Calculated properties

We ran r2SCAN+D3(BJ) on substitutional iron on the indium site (3-fold site) in rhombohedral indium selenide In<sub>3</sub>Se<sub>4</sub> [#166] (substituted fraction x = 1/12) and found that its maximum site-projected spin moment is 3.533 μ_B.